Calculated properties

RuIr in Pmma; DFT (r2SCAN); electric field gradient V_zz at Ru 0.22 ×10²¹ V/m²; η_Q(Ru) 0.97; modulus of the ruthenium nuclear quadrupole coupling e²Qq/h 2.41 MHz; frequency of the uppermost Ru NQR line 0.640 MHz; electric field gradient V_zz at Ir 0.54 ×10²¹ V/m²; η_Q(Ir) 0.38